HSE06 run on Ge vacancy near the SiO2/strained Si0.5Ge0.5(001) interface (in-plane lattice parameter of Si), 9.1 Å from interface 2 on the Si0.5Ge0.5 side, at a site with 2 Ge and 2 Si nearest neighbours (remark: one site in one model; one charge is only metastable; this method missed its lab check) finished: Fermi level position above the Si0.5Ge0.5 VBM where the stable charge state changes between +1 and 0 = -0.35 eV, energy from the +1/0 defect transition level up to the Si0.5Ge0.5 CBM = 1.09 eV, (+1/0) charge transition level above the VBM of amorphous SiO2 = 4.35 eV, trap level (+1/0) below EC of a-SiO2 = 3.12 eV, Fermi level position above the Si0.5Ge0.5 VBM where the stable charge state changes between -3 and -4 = 1.29 eV, energy from the -3/-4 defect transition level up to the Si0.5Ge0.5 CBM = -0.56 eV